First-principles data

Si-substituted BP (F-43m, B-site dopant fraction 3.12%, dopant concentration 1.3×10²¹ cm⁻³) (neutral dopants in a periodic supercell, lattice constants fixed at the undoped r2SCAN values, -43m site symmetry) was studied in DFT (r2SCAN) (remark: not checked against measurements), where its interatomic distance from Si averaged over its first nearest neighbors (1NN) equals 2.162 angstrom, its Si displacement from the substitutional site equals 0.00 angstrom and its mean undoped-host bond length at the substitution site equals 1.964 angstrom.

AlAs (F-43m) with Si on 1.56% of the As sites (3.4×10²⁰ cm⁻³) (periodic array of neutral dopants, at the undoped r2SCAN lattice, site symmetry -43m) was studied in DFT (r2SCAN) (remark: not checked against measurements), where its interatomic distance from Si averaged over its first nearest neighbors (1NN) equals 2.424 angstrom, its Si displacement from the substitutional site equals 0.00 angstrom and its mean undoped-host bond length at the substitution site equals 2.459 angstrom.

Within DFT (r2SCAN), Si-substituted GaSb (F-43m, Ga-site dopant fraction 6.25%, dopant concentration 1.1×10²¹ cm⁻³) (neutral dopants periodically arranged on sites of -43m symmetry, undoped lattice constants from r2SCAN+rVV10) (remark: not checked against measurements) is found to have an interatomic distance from Si averaged over its first nearest neighbors (1NN) of 2.625 angstrom, a Si displacement from the substitutional site of 0.00 angstrom and a mean undoped-host bond length at the substitution site of 2.643 angstrom.